Simulation summary

PtV4 (space group Fmmm), at 12 GPa by hybrid DFT (HSE06) -> ΘD (elastic) 340.0 K
Ga3Co2 (space group P-3m1), +2% uniaxial strain along [0001], other dimensions held by DFT (r2SCAN) -> mean density of states in a window of roughly ±0.2 eV centred on EF 0.821 states/eV per atom, strain energy Es 4.859 meV per atom, uniaxial tensile stress (negative in compression) 6.029 GPa